DFT results

When amorphous In61Si28Sn11 oxide is calculated with r2SCAN with HSE06's shift (remark: a learned potential made the glass), the computed Tauc gap is 3.01 eV and the refractive index at 633 nm is 1.902.
We ran r2SCAN with HSE06's shift on melt-quenched amorphous Si0.66Al0.34O1.83 (remark: a learned potential made the glass) and found that its computed Tauc gap is 6.35 eV and its refractive index at 633 nm is 1.500.
When melt-quenched amorphous Ta0.39Ba0.38Zr0.15Si0.08O1.815 is calculated with r2SCAN with HSE06's shift (remark: a learned potential made the glass), the computed Tauc gap is 5.15 eV and the refractive index at 633 nm is 1.905.
We ran r²SCAN on a-Ta0.47Y0.15W0.06Si0.32 (remark: a learned potential made the glass) and found that its density is 10.60 g/cm³, its mean coordination is 11.9, its mean bond length is 2.963 Å and its formation energy is -0.238 eV/atom.